Calculated properties

Formula & System & Method & Remark & Water coverage [H2O per nm²] \\
\hline
the (111) surface of monoclinic (P21/c) Hf0.5Zr0.5O2 & with water at a chemical potential of -1.5 eV from a free molecule's energy at 0 K, lowest termination found & r2SCAN+rVV10 & not checked against measurements & 4.1 \\
(100) surface of m-phase (P21/c) ZrO2 & with water at a chemical potential of -1.0 eV from a free molecule's energy at 0 K, lowest termination found & r2SCAN+rVV10 & not checked against measurements & 7.2 \\